Within DFT-r2SCAN, a dilute Al impurity in Pd₈Te in I4/mmm, No. 139 (remark: it replaces Te; with a chemical potential of -1.25 eV for the replaced atom) is found to have a solution enthalpy referenced to the pure solute element of -2.72 eV.
Within r²SCAN with HSE06 band edges, the P(Si) defect in CHo₂N₆Si₄ in P2₁/c, No. 14 (4e (0.5, 0.52, 0.25)) (remark: further charges may be stable; 4f levels left out) is found to have a trap level Et − Ev (+1/−1) of 4.05 eV and a trap depth Ec − Et (+1/−1) of 0.38 eV.
Interstitial O in NaPr(SeO4)2 in P-1 was studied in r²SCAN with HSE06 band edges, where its E_ZPL (electron capture, initial charge 0) equals 3.23 eV and its dFC (electron capture, initial charge state 0) equals 3.15 eV.
Within r²SCAN with HSE06 band edges, the Hᵢ defect in O₇PbTi₃ in P2₁/m, No. 11 (at the chemical potential limit most favorable to the defect) (remark: further charges may be stable) is found to have a defect formation energy at the valence band maximum (q = +1) of -1.25 eV and a defect formation energy at the valence band maximum (q = -1) of 4.70 eV.
CsNdTe₂(0001) surface in R-3m, No. 166 (terminated by half a plane of Cs over Te, from the bulk band edges) was studied in DFT-HSE06 (remark: 4f levels left out), where its EA equals 0.19 eV.
CMgN₂(10-11) surface in P6₃/mmc, No. 194 (terminated by half a plane of Mg over N) was studied in DFT-r2SCAN, where its surface energy per unit area equals 0.95 J/m^2.
The (10-10) surface of DyPtP in P-6m2 (ending in P over Dy and, on the other side, ending in Pt over Dy) was studied in DFT-r2SCAN, where its mean E_surf equals 1.80 J/m^2 and its average tensile surface stress (τ11 + τ22)/2 equals 2.9 N/m.
Within DFT-HSE06, the (110) surface of Sc2WO6 in P42/mnm (ending in O over 2 O, from the bulk band edges) is found to have a valence band maximum below the vacuum level of 8.25 eV.
Within DFT-r2SCAN, GaH₅Sr(001) surface in Pnma, No. 62 (terminated by Sr over 2 H) is found to have a displacement of surface strontium atoms away from the middle of the slab of -0.42 Å.
Within r²SCAN+rVV10 with HSE06 band edges, the V(H) defect in BiHO₆Se₂ in Cc, No. 9 (remark: further charges may be stable) is found to have a number of unpaired electrons (q = +1) of 0.00, a number of unpaired electrons (q = 0) of 1 and a number of unpaired electrons (q = -1) of 0.00.
The V(Na) defect in K₄Na₂O₁₅Si₆ in C2/c, No. 15 was studied in r²SCAN with HSE06 band edges, where its trap level Et − Ev (0/−1) equals 1.23 eV and its trap depth Ec − Et (0/−1) equals 4.76 eV.
Within r²SCAN+rVV10 with HSE06 band edges, the V(Cs) defect in CsErSe₃Zn in Cmcm, No. 63 (remark: further charges may be stable) is found to have a number of unpaired electrons (q = 0) of 1 and a number of unpaired electrons (q = -1) of 0.00.
Within DFT-r2SCAN, Mg₃O₆W(11-20) surface in R-3, No. 148 (terminated by O over 2 Mg, from the bulk band edges) is found to have an EA of 2.81 eV.
The (01-15) surface of Ba3Ta2O8 in R-3m (ending in O over 2 O) was studied in DFT-r2SCAN, where its surface energy per unit area equals 0.62 J/m^2.
LaPd₄Sb(001) surface in Cmmm, No. 65 (terminated by LaPd₂ over Pd₂Sb) was studied in DFT-r2SCAN, where its vacuum work function equals 3.99 eV.
The Al(Se) defect in Al₂Mg₂Se₅ in P-3m1, No. 164 (2d position, fractional coordinates 1/3, 2/3, 0.4, growth conditions that best promote this defect) was studied in r²SCAN+rVV10 with HSE06 band edges, where its defect formation energy at the valence band maximum (q = -3) equals 7.77 eV.